## tetragonal Ge₂WZr₂ in P4/mbm
WC results
computed E_gap: 0.00 eV

## Ta2Cu3Ni3 in P-6m2
PBEsol results
computed E_gap: 0.00 eV

## orthorhombic CCoIrMgRu in Pmmm, 1 + 1 superlattice
HSE06 results
computed E_gap: 0.00 eV

## cubic InNi₄Sb in F-43m
HSE06 results
computed E_gap: 0.00 eV